{"formula": "Pt5SSe9", "sg": "P3m1", "case": "Se_i (q = 0), calculated in a cell of 45 atoms", "xc": "DFT-r2SCAN", "remark": "doubtful", "DOS within ~0.4 eV of E_F [states/eV per atom]": 0.204}
{"formula": "Nb3B4", "sg": "C2/m", "xc": "HSE03", "DOS within ~0.4 eV of E_F [states/eV per atom]": 0.262}
{"formula": "RhPtPd6", "sg": "P4/mmm", "case": "V_Pd (q = 0) (next to 8 Pd and 4 Pt), calculated in a cell of 32 atoms", "xc": "WC", "DOS within ~0.4 eV of E_F [states/eV per atom]": 1.694}
{"formula": "WFeCo2", "sg": "P4/mmm", "case": "Mo substituting for W, 1 in 8", "xc": "DFT-HSE06", "DOS within ~0.4 eV of E_F [states/eV per atom]": 0.293}
{"formula": "epsilon-Ti2N", "sg": "P42/mnm", "case": "Sr substituting for Ti, 1 in 16", "xc": "OFR2", "DOS within ~0.4 eV of E_F [states/eV per atom]": 0.581}
{"formula": "TiPt2Cu", "sg": "P4/mmm", "case": "Li_Cu, on 1 of 8 sublattice sites", "xc": "DFT-r2SCAN", "DOS within ~0.4 eV of E_F [states/eV per atom]": 0.418}
{"formula": "ZrVMn4", "sg": "F-43m", "xc": "MS-PBEl", "remark": "doubtful", "DOS within ~0.4 eV of E_F [states/eV per atom]": 0.951, "spin polarization near the Fermi level [%]": 15.15, "maximum spin magnetic moment on a single atom [Bohr magnetons]": 2.082}
{"formula": "IrCoGa2", "sg": "Fm-3m", "xc": "DFT-PBEsol", "DOS within ~0.4 eV of E_F [states/eV per atom]": 0.516, "spin polarization near the Fermi level [%]": 10.42, "maximum spin magnetic moment on a single atom [Bohr magnetons]": 0.221}
{"formula": "Ti2PtNiAl2", "sg": "P-6m2", "case": "neutral Ti-on-Pt antisite, 36-atom cell", "xc": "DFT-PBEsol", "DOS within ~0.4 eV of E_F [states/eV per atom]": 0.766}
{"formula": "Ba3Sr3AgZn2", "sg": "P31m", "case": "Sr_Ba (q = 0), calculated in a cell of 27 atoms", "xc": "DFT-r2SCAN", "DOS within ~0.4 eV of E_F [states/eV per atom]": 1.142}
{"formula": "L10 iron platinum", "case": "Sn_Fe, on 1 of 16 sublattice sites", "xc": "DFT-PBEsol", "DOS within ~0.4 eV of E_F [states/eV per atom]": 0.743, "spin polarization near the Fermi level [%]": -37.36, "total magnetization of the cell [Bohr magnetons]": 48.31, "maximum spin magnetic moment on a single atom [Bohr magnetons]": 2.941}
{"formula": "L21 NbRu2Al", "case": "Sb_Ru, 6.25% Sb doping", "xc": "DFT-r2SCAN", "DOS within ~0.4 eV of E_F [states/eV per atom]": 0.440}
{"formula": "CuAu3Ag2In4Sn2", "sg": "Fmm2", "xc": "DFT-PBEsol", "DOS within ~0.4 eV of E_F [states/eV per atom]": 0.349, "energy relative to the composition-weighted average of Au2AgIn2Sn and Cu2AgIn2Sn in their P-4m2 forms [meV/atom]": 0.174}
{"formula": "MgSc2Hf", "sg": "P4/mmm", "case": "V_Sc (q = 0), calculated in a cell of 48 atoms", "xc": "DFT-HSE06", "DOS within ~0.4 eV of E_F [states/eV per atom]": 0.707}
{"formula": "Mg5NbO6", "sg": "C2/m", "xc": "LDA (VWN)", "DOS within ~0.4 eV of E_F [states/eV per atom]": 0.565}
{"formula": "YNiGa", "sg": "Pnma", "xc": "optB86b-vdW", "DOS within ~0.4 eV of E_F [states/eV per atom]": 0.709}
{"formula": "Pt6ZnSb", "sg": "P4/mmm", "case": "V_Pt (q = 0) (next to 8 Pt, 2 Sb and 2 Zn), calculated in a cell of 32 atoms", "xc": "SOGGA", "DOS within ~0.4 eV of E_F [states/eV per atom]": 0.503}
{"formula": "Fe2Pt3Ni3", "sg": "F222", "case": "V_Pt (q = 0) (next to 4 Fe, 6 Ni and 2 Pt), calculated in a cell of 32 atoms", "xc": "DFT-r2SCAN", "DOS within ~0.4 eV of E_F [states/eV per atom]": 0.573, "spin polarization near the Fermi level [%]": -47.97, "total magnetization of the cell [Bohr magnetons]": 40.49, "maximum spin magnetic moment on a single atom [Bohr magnetons]": 3.438}
{"formula": "diamond cubic tin", "xc": "DFT-HSE06", "DOS within ~0.4 eV of E_F [states/eV per atom]": 0.034}
{"formula": "TiMo2NbSe8", "sg": "Pmm2", "case": "neutral Se vacancy (next to 2 Mo and 1 Ti), 24-atom cell", "xc": "DFT-r2SCAN", "DOS within ~0.4 eV of E_F [states/eV per atom]": 0.465}
{"formula": "MgRh4Zn2In", "sg": "P4/mmm", "case": "Au_Mg, on 1 of 4 sublattice sites", "xc": "DFT-r2SCAN", "DOS within ~0.4 eV of E_F [states/eV per atom]": 0.496}
{"formula": "Sr5BiAs2", "sg": "Fmmm", "xc": "DFT-r2SCAN", "DOS within ~0.4 eV of E_F [states/eV per atom]": 0.290}
{"formula": "RuCo4Cu9", "sg": "P-6m2", "case": "Au_Cu (site 3 of 5), 3.7% Au doping", "xc": "DFT-r2SCAN", "DOS within ~0.4 eV of E_F [states/eV per atom]": 0.590, "spin polarization near the Fermi level [%]": -34.28, "total magnetization of the cell [Bohr magnetons]": 24.03, "maximum spin magnetic moment on a single atom [Bohr magnetons]": 1.959}
{"formula": "LaCuRuGe2", "sg": "F222", "xc": "DFT-r2SCAN", "DOS within ~0.4 eV of E_F [states/eV per atom]": 0.727, "modulus of rigidity (Hill average) [GPa]": 40.09, "polycrystalline Young's modulus (Hill) [GPa]": 106.9, "Voigt-Reuss-Hill Poisson ratio ν_VRH": 0.334, "longitudinal sound velocity v_l (polycrystalline) [km s⁻¹]": 4.474, "transverse sound velocity v_t of the polycrystalline aggregate [km s⁻¹]": 2.235}
{"formula": "Ti3Rh6Fe2Co", "sg": "C2/m", "xc": "DFT-PBEsol", "DOS within ~0.4 eV of E_F [states/eV per atom]": 1.064, "spin polarization near the Fermi level [%]": -16.21, "modulus of rigidity (Hill average) [GPa]": 111.0, "polycrystalline Young's modulus (Hill) [GPa]": 286.1, "highest Gamma-point phonon wavenumber of the calculated cell [cm-1]": 269.8, "maximum spin magnetic moment on a single atom [Bohr magnetons]": 2.240}
{"formula": "Ti4CN2", "sg": "P1", "xc": "BEEF-vdW", "DOS within ~0.4 eV of E_F [states/eV per atom]": 0.387}
{"formula": "Ca6AuAg", "sg": "I4/mmm", "case": "V_Ca (q = 0) (13-fold site), calculated in a cell of 32 atoms", "xc": "r2SCAN+SOC", "DOS within ~0.4 eV of E_F [states/eV per atom]": 0.841}
{"formula": "Nb2W2S3Se5", "sg": "Pm", "case": "I_Se (site 1 of 5), on 1 of 10 sublattice sites", "xc": "HISS", "DOS within ~0.4 eV of E_F [states/eV per atom]": 0.269}
{"formula": "Sc7BiTe2Se2", "sg": "P1", "case": "two solute atoms far from each other", "xc": "optB86b-vdW", "DOS within ~0.4 eV of E_F [states/eV per atom]": 0.903}
{"formula": "Ga8As3Sb5", "sg": "P1", "xc": "r2SCAN+SOC", "DOS within ~0.4 eV of E_F [states/eV per atom]": 0.029}
{"formula": "Au2InAl3", "sg": "P-4m2", "xc": "DFT-r2SCAN", "DOS within ~0.4 eV of E_F [states/eV per atom]": 0.276}
{"formula": "MnNi2Al4", "sg": "R-3m", "case": "Zn_Ni, on 1 of 8 sublattice sites", "xc": "DFT-PBEsol", "DOS within ~0.4 eV of E_F [states/eV per atom]": 0.538, "spin polarization near the Fermi level [%]": -43.79, "total magnetization of the cell [Bohr magnetons]": 5.056, "maximum spin magnetic moment on a single atom [Bohr magnetons]": 1.686}